Simulation summary

compound & functional & remark & hole barrier [eV] \\
\hline
Hf$_3$Al/a-HfO$_2$ gate stack & r2SCAN with HSE06 band edges & a learned potential made the glass; doubtful & 4.343 \\
crystalline TaVN$_2$/a-HfSiO$_4$ gate stack & r2SCAN with HSE06 band edges & a learned potential made the glass; doubtful & 4.755 \\
amorphous Si0.5Zr0.5O1.71N0.19 on 4H-SiC & r2SCAN with hybrid band edges & a learned potential made the glass & 1.624 \\
Ag$_3$W/a-ZrO$_2$ gate stack & r2SCAN with HSE06 band edges & a learned potential made the glass; doubtful & 3.92 \\
crystalline IrOs/a-ZrO$_2$ gate stack, interfacial oxygen 2 nm⁻² & r2SCAN with HSE06 band edges & a learned potential made the glass; doubtful & 2.997 \\
CdIr/a-ZrO$_2$ gate stack & r2SCAN with HSE06 band edges & a learned potential made the glass; doubtful & 3.956 \\
crystalline Pt$_3$Nb/a-Al$_2$O$_3$ gate stack, interfacial oxygen 2 nm⁻² & r2SCAN with HSE06 band edges & a learned potential made the glass; doubtful & 3.093 \\
bismuth oxybromide monolayer supported on tungsten(100) & r2SCAN+rVV10 with HSE06 band edges & this method failed a lab check: a barrier's change between two contacts, against spectra & 3.825 \\
Zr$_3$Mn/a-HfSiO$_4$ gate stack & r2SCAN with HSE06 band edges & a learned potential made the glass; doubtful & 4.976 \\
a-Lu$_{0.9}$Si$_{0.1}$O$_{1.55}$/4H-SiC gate stack & r2SCAN with hybrid band edges & a learned potential made the glass & 2.215 \\
Fm-3m ZrN(100) on I23 Bi12GeO20(100) & r2SCAN+rVV10 with HSE06 band edges & this method failed a lab check: a barrier's change between two metals on one substrate & 3.13 \\
a-Dy$_{0.9}$Si$_{0.1}$O$_{1.33}$N$_{0.15}$/4H-SiC gate stack & r2SCAN with hybrid band edges & a learned potential made the glass; 4f levels left out & 1.296 \\
ScW on amorphous SiO2 & r2SCAN with HSE06 band edges & a learned potential made the glass; doubtful & 5.89 \\
largely disordered AuCa/a-HfO$_2$ gate stack & r2SCAN with HSE06 band edges & a learned potential made the glass; doubtful & 4.665 \\
largely disordered RhTi/a-ZrO$_2$ gate stack & r2SCAN with HSE06 band edges & a learned potential made the glass; doubtful & 4.088 \\
crystalline HfTiN$_2$/a-Al$_2$O$_3$ gate stack, interfacial oxygen 4.5 nm⁻² & r2SCAN with HSE06 band edges & a learned potential made the glass; doubtful & 3.743 \\